First-principles data

PBEsol + Kubo-Greenwood predicts that amorphous W48N12O40 (melt-quenched, atoms at rest) (remark: the same calculation in r2SCAN missed its lab check on glasses; the true value may be far higher, owing to localization; a learned potential made the glass) has a ρ$_{res}$ of 407 μΩ·cm. r²SCAN on HSE06 geometries predicts that Ge on Al's site next to Ge on Al's site in wurtzite AlN (space group P63mc) (charge +1, spin 1/2, about Cs symmetry, nucleus: N with 2 Ge at 1.82 to 2.20 Å and 2 Al at 1.87 Å, 2.2 Å from the atom with the most spin) (remark: this charge is never the stable one) has a ¹⁴N quadrupole coupling constant e²qQ/h of 1.56 MHz and a spin density integrated over the atom's Voronoi cell of 0.224 electrons. DD-PBE0 on HSE06 geometries predicts that Be on C's site next to N on C's site in C (space group Fd-3m) (charge 0, spin 1/2, about Cs symmetry) has an integrated spin density summed over all Be sites of 0.12 electrons, an integrated spin density summed over all C sites of 0.88 electrons and an integrated spin density summed over all N sites of 0.00 electrons. HSE predicts that an O vacancy holding one H in amorphous In-Si oxide (In:Si = 5:1) (Fermi level at the conduction band minimum, against ½O2 and ½H2) (remark: a learned potential made the glass; not checked against measurements; some of its traps are shallow in r2SCAN, and may ionise in a larger cell; at some sites another trap is over 1 eV lower) has a site-to-site variation (standard deviation) of ΔH$_{f}$ for the defect with charge -1 of 0.71 eV. PBE0-D3(BJ)/SMD//B3LYP-D4 predicts that GeH(GeH$_{3}$)(OH)-GeH$_{3}$ + F⁻ + NH$_{4}$⁺ in water, Ge-Ge bond cleavage (cluster model of germanium) (3 further explicit waters, etchant at 1 mol/L, its parts already together, direct path with no adduct) (remark: this method missed its lab check; no saddle was found, so a constrained structure stands in for it) has a G(TS2) − ΣG(isolated reactants) for the Ge–O bond-forming step at 25 °C of 120.1 kJ/mol. GGA-PBEsol predicts that polar Pca2₁ HfO$_{2}$ with cation-site fractions of 6.25% La and 6.25% Nb ((001) film at 0% biaxial strain, one quasi-random Hf28La2Nb2O64 cell, lowest unconstrained path found for polarization reversal in 32 formula units) (remark: not checked against measurements) has a polarisation switching barrier of 38.5 meV per formula unit. HISS predicts that Ni incorporated on the Zr sublattice in baddeleyite (ZrO$_{2}$) (net spin 1 μB at charge +1 and 2 μB at charge 0) (remark: the same atoms are lower as another defect) has a ΔQ (+1/0) of 2.08 amu^½ Å and a maximum ionic displacement between the +1 and 0 charge states of 0.28 angstrom. r²SCAN+rVV10 predicts that a free-standing (101) film of 6 cation layers cut from tetragonal (P42/nmc) HfO2 (indexed on a 3.6 × 3.6 × 5.2 Å cell, with 2 H2O taken up on each face, doped with 2 Al for Hf and 1 O vacancy per 45 Å² cell, dopants in the outermost cation layer at the face with the lower vacuum level before doping) (remark: not checked against measurements; includes the doped film's leaving its phase; sensitive to the arrangement of H) has a layer-resolved mean bond-vector change on doping, cation layer 1 from the higher-E$_{vac}$ face of the pristine film of 0.08 angstrom, a layer-resolved mean bond-vector change on doping, cation layer 2 from the higher-E$_{vac}$ face of the pristine film of 0.19 angstrom, a layer-resolved mean bond-vector change on doping, cation layer 3 from the higher-E$_{vac}$ face of the pristine film of 0.36 angstrom, a layer-resolved mean bond-vector change on doping, cation layer 4 from the higher-E$_{vac}$ face of the pristine film of 0.48 angstrom, a layer-resolved mean bond-vector change on doping, cation layer 5 from the higher-E$_{vac}$ face of the pristine film of 0.55 angstrom and a layer-resolved mean bond-vector change on doping, cation layer 6 from the higher-E$_{vac}$ face of the pristine film of 1.01 angstrom. harmonic transition-state theory on r²SCAN+rVV10//rev-vdW-DF2 gives the Ir(CH$_{2}$CHCH$_{2}$)$_{2}$* + O* → Ir(CH$_{2}$CHCH$_{2}$)(CH$_{2}$CHCH)* + OH* step on the (100) surface of Ir (remark: the same calculation in rev-vdW-DF2 missed its lab check on barriers) a log10 of the forward reaction rate per site in s⁻¹ at unit coverages and 200 °C of 6.1, a log10 of the forward reaction rate per site in s⁻¹ at unit coverages and 300 °C of 7.2, a log10 of the forward reaction rate per site in s⁻¹ at unit coverages and 400 °C of 8.0 and a log10(k$_{rev}$/s⁻¹) at 300 °C, per site at unit coverages of 3.1. r²SCAN ΔSCF gives a Hf atom (bonded to 1 H at 1.97 Å and 5 O at 1.99 to 2.26 Å; bonded to the added H; 3.2 Å into the monoclinic HfO2(001) from the electrode's outer plane) at interstitial H (1.8 Å into the monoclinic HfO2(001) from the electrode's outer plane) in a stack of metal-insulator-metal stack (monoclinic HfO$_{2}$(001), TaN(001) electrodes) (remark: atoms' shifts narrowly missed their lab check; one small model of the interface; the stack has a lower, rebuilt form; without the defect, a final state screened by an electron from the metal, up to 1 eV under the poorly screened one; a final state screened by an electron from the metal, up to 1 eV under the poorly screened one; the frozen core made Hf's shifts 21% too large in test molecules) an E$_{B}$(Hf 4f, with defect) − E$_{B}$(Hf 4f, same atom without defect) of 0.20 eV. r²SCAN predicts that a Ga atom (bonded to 4 O; 3.20 Å from the defect) at interstitial H (charge -1; as H on metal; nearest metals In at 1.8 Å, In at 2.3 Å, In at 2.7 Å, In at 3.0 Å and Ga at 3.2 Å) in amorphous oxide with a metal composition of In:Ga:Zn = 3:1:1 (remark: such values missed their lab check; a learned potential made the glass; usually not the lowest form at this charge) has a quadrupole interaction constant C_Q of the ⁷¹Ga nucleus of -15.6 MHz and a η$_{Q}$ of 0.89. optB88-vdW//rev-vdW-DF2 predicts that (CH$_{3}$)$_{3}$CNH$_{2}$(ads) on Rh(111) at a preadsorbed hfac coverage of 1.3 nm⁻² (1.57 nm² cell, hfac: hexafluoroacetylacetonate) (remark: the same calculation in rev-vdW-DF2 missed its lab check on clean surfaces; the clean surface's cell may differ in width) has a ΔE$_{ads}$ relative to the clean surface (positive = weaker adsorption) of -0.50 eV. harmonic transition-state theory on rev-vdW-DF2 gives the reaction Ru(chd)(CO)3* → Ru(cyclo[CH2CHCHCHCHCH])(CO)3* + H* on Al-terminated RuAl(100) precovered with 1.9 CH3CH(CH2)CH3 per nm² (1.61 nm² cell, chd: 1,3-cyclohexadiene) (remark: this method missed its lab check on clean surfaces' barriers; may be too fast, as any rise to the separated fragments isn't counted) a log₁₀ of the forward rate constant k$_{f}$ (s⁻¹) at 200 °C of 3.0, a log₁₀ of the forward rate constant k$_{f}$ (s⁻¹) at 300 °C of 4.9 and a log₁₀ of the forward rate constant k$_{f}$ (s⁻¹) at 400 °C of 6.2. PBEsol ΔSCF on r²SCAN+rVV10 geometries gives a C atom (in C2H6In; bonded to 3 H and In; one of 2 alike) of the adsorbed product of the step O-H* + InMe3 → O-InMe2* + CH4 on GaN(0001), with OH on three in four of the top Ga atoms and H2O on the rest (coverage 0.95 per nm²) (remark: not checked against measurements; the slab has an unscreened polarization field; the surface is metastable, as it has a lower form; the product may have lower forms) a ΔE$_{B}$(C 1s) relative to gas-phase TMIn (C bound to 3 H and In) of -0.81 eV. LAK on r²SCAN geometries predicts that a Ga atom (bonded to 6 O; 3.05 Å from the defect) at an O vacancy holding one H (charge +1; as H on metal; the missing O was bonded to 3 Ga; nearest metals Ga at 1.9 Å, Ga at 2.1 Å, Ga at 2.1 Å, Ga at 3.0 Å and Ga at 3.2 Å) in amorphous Ga$_{2}$O$_{3}$ (remark: such values missed their lab check; a learned potential made the glass) has a quadrupole interaction constant C_Q of the ⁷¹Ga nucleus of 13.5 MHz. rev-vdW-DF2 with spin-orbit coupling gives a pair of parallel-oriented MoSi$_{2}$N$_{4}$ septuple layers stacked AbBcBbA BcCaCcB from bottom to top (under a vertical pressure of 1 GPa, sites lettered from the bottom, anions in capitals) (remark: not checked against measurements) a vacuum-aligned VBM at Γ (upper-side vacuum) of -5.375 eV, a VBM weight on layer 1 from the bottom of 93 %, a VBM weight on layer 2 from the bottom of 7 %, an E$_{CBM}$ at K w.r.t. the vacuum above the top surface of -3.827 eV, a layer-projected weight of the conduction band minimum (CBM) on layer 1 from the bottom of 0.00 % and a layer-projected weight of the conduction band minimum (CBM) on layer 2 from the bottom of 100 %. r²SCAN predicts that an In atom (bonded to 5 O; 2.84 Å from the defect) at interstitial H (charge +1; as a hydroxyl; nearest metals Zn at 2.3 Å, Zn at 2.5 Å, In at 2.8 Å, In at 2.8 Å and In at 3.0 Å) in amorphous InZnO_x (In/Zn = 1/3) (remark: such values missed their lab check, which had only other elements; a learned potential made the glass; includes a lasting rearrangement of the glass; the sign means little, as η is near 1) has a ¹¹⁵In NMR quadrupolar coupling parameter C_Q of -191 MHz and a η$_{Q}$ of 0.99. r²SCAN gives grain-boundary Ta in fcc Cu (Σ13 symmetric tilt, plane (510), axis [001]) (substituting for Cu, 3.07 solute atoms per nm²) a shortest Ta–Cu interatomic distance of 2.67 angstrom, a Bader charge q$_{B}$ of the Ta impurity of 1.31 e and a grain boundary expansion relative to the clean boundary, measured along the boundary normal of 0.02 angstrom. GGA-PBEsol predicts that Ru (space group Fm$\bar{3}$m) (under a constant hydrostatic tension of 2 GPa, in tension along [111], other stresses relaxed, stress and strain counted from the hydrostatic state) (remark: past the first instability in r2SCAN) has a true stress at 5% elongation of 26.2 GPa, a true stress at 7.5% elongation of 35.8 GPa, a true stress at 10% elongation of 43.1 GPa, a true stress at 12.5% elongation of 48.1 GPa, a true stress at 15% elongation of 51.2 GPa and a true stress at 17.5% elongation of 52.6 GPa. rev-vdW-DF2 predicts that an ordered monolayer of the alkyne C12H5F17 (R-C≡CH → RCC* + ½ H2, R = 1H,1H,2H,2H-perfluorodecyl) on clean nickel (111) surface (2.4 molecules per nm², 1 per cell) (remark: this kind of calculation missed its lab check) has a monolayer thickness (top atom of the uncoated surface to top atom of the molecules, excluding H) of 10.7 angstrom. LAK with a full core hole on r²SCAN geometries predicts that an O atom (of a hydroxyl; neighbours Ga at 1.88 Å (which has 4 O), Ga at 1.96 Å (4 O); H at 0.991 Å; 0.99 Å from the defect) at interstitial H (charge +1; as a hydroxyl; nearest metals Ga at 2.4 Å, Ga at 2.4 Å, In at 2.9 Å, In at 3.1 Å and Ga at 3.1 Å) in amorphous oxide with a metal composition of In:Ga:Zn = 2:2:1 (remark: such values missed their lab check; a learned potential made the glass) has an O K-edge absorption onset shift relative to the same atom without the defect of 2.24 eV and a shift of the intensity-weighted mean energy of the O K-edge absorption vs. the same atom with the defect absent of 0.96 eV. HISS predicts that H interstitial near the amorphous ZrO$_{2}$/amorphous Al$_{2}$O$_{3}$ interface (1.9 Å into the amorphous ZrO2 from interface 2, bonded to 1 O at charge +1, bonded to 2 Zr at charge -1) (remark: one site in one model; the H stays a proton, with its electrons on the stack's own atoms; the same calculation in HSE06 missed its lab check) has a defect effective U parameter centered on charge state 0 of -0.91 eV. LC-ωPBE-D3(BJ)/SMD//B3LYP-D4 with no outer waters gives the aqueous conversion of [Hg(CH2N5)2(H2O)2] (distorted seesaw, singlet, ligand bound by 2 ring N) to [Hg(CH2N5)2] (linear, singlet, ligand bound by 2 ring N) (balanced by liquid water; ligand, in any protonation state: 5-aminotetrazolate) (remark: not checked against measurements) a standard Gibbs energy difference (products − reactants) at 25 °C of -13.9 kJ/mol. ωB97M-V/SMD//B3LYP-D4 gives aqueous H$_{2}$O$_{2}$ oxidation of Si–H in SiH$_{2}$(SiH$_{3}$)-H with HCl present, a cluster model of Si (3 further explicit waters, etchant at 1 mol/L, its parts already together, one-step oxidation) (remark: this method missed its lab check; probably too high, as this functional overestimates saddles with a long O-O bond) a Gibbs energy of the transition state relative to the separated reactants (Si-O forms, H-O forms, Si-H breaks, O-O breaks and H transfer, 25 °C) of 145.0 kJ/mol. scalar-relativistic r²SCAN predicts that the lanthanum–rhenium neutral-atom pair in isolation (lowest electronic state found, spin-unrestricted) has a ⟨S²⟩ at 0.9 Å of 2.00, a ⟨S²⟩ at 1 Å of 0.14, a ⟨S²⟩ at 1.1 Å of 0.00, a ⟨S²⟩ at 1.2 Å of 0.00, a ⟨S²⟩ at 1.3 Å of 0.00 and a ⟨S²⟩ at 1.4 Å of 0.00. r²SCAN+rVV10 gives a 2-atom Re cluster on bare Si(100), with buckled dimers (p(2×2)) (lowest form found, including any reaction with the surface) (remark: this method missed its lab check; an atom lies within the surface; the lowest form lies wholly beneath the top layer; it reacts with the surface, and a lower structure may well be missing) a cluster binding energy per atom vs. separated adatoms on the surface (positive = bound) of -1.12 eV, a formation energy per atom relative to the bulk metal of 1.22 eV and a binding energy per atom relative to free atoms (positive = bound) of 6.74 eV. PBEsol on r²SCAN geometries gives a recoiling W atom in WS$_{2}$ (2H polytype, bonded to 6 S, 150-atom cell at 0 K, at r2SCAN+rVV10's lattice, kicked about 3° off [0001], 48° from pointing at a bonded neighbour, on a line that passes 0.2 Å from the S atom 4.7 Å ahead, one trajectory after a recoil of 15.7 eV) (remark: not checked against measurements; run without spin, though a magnetic state lies lower) a stored energy E$_{stored}$ of the displacement damage after structural relaxation of 8.10 eV. r²SCAN predicts that one impact of a neutral 35 eV Ar atom on reconstructed F-terminated a-SiO$_{2}$ surface (incident along the normal, aimed at a point 0.1 Å from the highest atom, which is F, on a line that passes 0.10 Å from F 0.8 Å above the top and 1.02 Å from Si 0.4 Å below the top, slab at 0 K, at the moment of the greatest force on the projectile) (remark: not checked against measurements; one trajectory, not a mean; a learned potential made the glass) has a potential energy relative to the slab at rest and the projectile at infinity of 14.14 eV. CCSD(T)//ωB97X-D3(BJ) gives the protolytic cleavage of a ligand from Ti(CH$_{3}$)Cl$_{3}$ by HN(CH$_{3}$)$_{2}$ yielding Ti(N(CH$_{3}$)$_{2}$)(CH$_{3}$)Cl$_{2}$ and HCl in the gas phase (remark: the same calculation in ωB97M-V missed its lab check on activation energies; its basis overbinds saddles with such heavy atoms, so the barrier is probably too low) a Δ‡H at 298 K (singlet PES, referenced to separated reactants) of 50.8 kJ/mol. RPBE//r²SCAN+rVV10 gives the etch step *AsH + HF(g) → F (on 1 Ga) + *AsH-H (HF splitting its H-F bond; once the site has reacted with 1 HF) on bare (110)-oriented In$_{0.5}$Ga$_{0.5}$As substrate (1.46 nm² cell) (remark: not checked against measurements; the alloy is an ordered stand-in) a reactant adsorption energy (negative if bound) of -0.59 eV and a reaction energy ΔE$_{r}$ (product relative to isolated reactants) of 0.46 eV. G0W0@ωB97X-D3(BJ)//ωB97X-D3(BJ) gives gaseous Mo(NtBu)(NMe2)2 (name: (tert-butylimido)bis(dimethylamido)molybdenum) (remark: not checked against measurements; a ground state's spin is unsure) an IE of occupied level 25, numbered from the top with degenerate levels merged of 27.2 eV. TASK on r²SCAN geometries gives F-43m GaP with [Ge_P] = 1.5×10²¹ cm⁻³ (6.25% of P sites) (periodic array of neutral dopants, at the undoped r2SCAN lattice, no spin-orbit coupling) (remark: not checked against measurements) a Fermi-surface spectral weight of the unfolded band of 64 %, a site-projected band weight on Ge (Fermi surface) of 16 % and a fraction of the band on the replaced host atom prior to doping, at the Fermi surface of 4.6 %.